Task: estimate the r2SCAN meta-GGA result for a complex of scandium on the gallium site and zinc on the gallium site in wurtzite GaN (space group P6_3mc) (q = -1) (remark: such values missed their lab check).
Answer: initial-state N 1s core-level binding energy shift relative to the pristine crystal for an atom 1.2 Å from the defect center -1.24 eV, initial-state N 1s core-level binding energy shift relative to the pristine crystal for an atom 2.2 Å from the defect center -0.88 eV, mean initial-state N 1s binding energy shift of 2 atoms at 2.6 Å from the defect centre, relative to the pristine crystal -0.84 eV, mean initial-state N 1s binding energy shift of 2 atoms at 3.2 Å from the defect centre, relative to the pristine crystal -0.77 eV and initial-state N 1s core-level binding energy shift relative to the pristine crystal for an atom 3.5 Å from the defect center -0.85 eV

Task: estimate the r2SCAN meta-GGA result for an iridium interstitial in β-Si3N4 (space group P6_3/m) (q = -3) (remark: such values missed their lab check).
Answer: N 1s binding energy shift from the defect-free crystal in the initial-state approximation, for one atom 4.1 Å from the defect centre (lower value of 2 site types at this distance) -2.08 eV, initial-state ΔE_B(N 1s) w.r.t. perfect crystal (avg. of 2 atoms at r = 4.1 Å from defect center, higher-valued of 2 site types at this r) -1.69 eV and initial-state N 1s core-level binding energy shift relative to the pristine crystal for an atom 5.1 Å from the defect center -1.69 eV

Q: What does r2SCAN meta-GGA give for a complex of gallium on the aluminum site and zinc on the aluminum site in 2H-AlN (q = -1) (remark: such values missed their lab check)?
A: The initial-state N 1s core-level binding energy shift relative to the pristine crystal for an atom 1.2 Å from the defect center is -0.68 eV, the initial-state N 1s core-level binding energy shift relative to the pristine crystal for an atom 2.1 Å from the defect center is -0.31 eV, the mean initial-state N 1s binding energy shift of 2 atoms at 2.5 Å from the defect centre, relative to the pristine crystal is -0.91 eV, the mean initial-state N 1s binding energy shift of 2 atoms at 3.1 Å from the defect centre, relative to the pristine crystal is -0.28 eV and the initial-state N 1s core-level binding energy shift relative to the pristine crystal for an atom 3.4 Å from the defect center is -0.83 eV.